Calculated properties

Within DD-RSH-CAM, Be on Mo's site in 2H-MoS2 (P63/mmc) (remark: this charge state isn't settled) is found to have a nearest-neighbor Be-S distance (charge state -4) of 2.01 Å and a Be off-site displacement, q = -4 of 0.72 Å.